[r2SCAN] Au₂Ba₃Ga₂ [Immm]: absorption cross section per unit volume of a small sphere in water from 400 to 700 nm = 28 μm²/μm³, absorption cross section per unit volume of a small sphere in water from 700 to 1350 nm = 6.6 μm²/μm³
[r2SCAN] LaMgAl [P63/mmc]: real permittivity ε′ at 633 nm = 3.8, imaginary permittivity ε″ at 633 nm = 29
[r2SCAN+rVV10] Bi₃GaIn₄ [C2/m]: DOS at the Fermi level (SOC included) = 0.48 per eV per atom
[r2SCAN+U] NaO₁₄P₄Ti₂ [P1]: Weiss temperature θ_W = -0.37 K
[r2SCAN] AuGa₄PtSc₂ [Amm2]: ρλ product along the least favorable axis = 42.8 ×10⁻¹⁶ Ω m²
[r2SCAN] RhIrSi [F-43m] (remark: metallic, and in good metals electrons carry most of the heat): ratio of bulk modulus to shear modulus = 4.23, longitudinal acoustic velocity = 5.18 km s⁻¹, S-wave velocity V_S = 2.20 km s⁻¹, average sound speed v_avg = 2.48 km s⁻¹, Debye temp. = 303 K, κ_min = 0.89 W/mK
[r2SCAN+rVV10 shifted to the HSE06 gap] AlNaSe₄Zn₂ [I4̄2m]: ordinary-ray index of refraction at a wavelength of 589 nm = 2.43, RI at 589 nm (along c) = 2.42
[r2SCAN] NpO₆PaTl₂ [I4/mmm]: magnetization M = 0.2 μB/atom